{"compound": "AlTi₂O₄", "space_group": "Fd3̄m, #227", "method": "DFT (PBEsol)", "net magnetic moment μ [μ_B/atom]": 0.0}
{"compound": "Sr₂LuS₃", "space_group": "P3̄m1, #164", "method": "r2SCAN meta-GGA", "net magnetic moment μ [μ_B/atom]": 0.0}
{"compound": "BaLaVMoO₆", "space_group": "F4̄3m, #216", "method": "r2SCAN meta-GGA", "net magnetic moment μ [μ_B/atom]": 0.0}
{"compound": "RbCrVO₃F₃", "space_group": "P2₁/m, #11", "method": "r2SCAN+U", "remark": "the magnetic order is undecided", "net magnetic moment μ [μ_B/atom]": 0.3}
{"compound": "ScHf₂VMo₂C₆", "space_group": "R3̄m, #166", "method": "r2SCAN meta-GGA", "remark": "the magnetic order is undecided", "net magnetic moment μ [μ_B/atom]": 0.1}
{"compound": "Mg₆GeAsN₂", "space_group": "Fm3̄m, #225", "method": "r2SCAN meta-GGA", "remark": "the magnetic order is undecided", "net magnetic moment μ [μ_B/atom]": 0.1}
{"compound": "Sc₂Ta₂C₃N", "space_group": "R3̄m, #166", "method": "r2SCAN meta-GGA", "net magnetic moment μ [μ_B/atom]": 0.0}
{"compound": "Ta2Se", "space_group": "P4/nmm", "method": "optB86b-vdW", "net magnetic moment μ [μ_B/atom]": 0.0}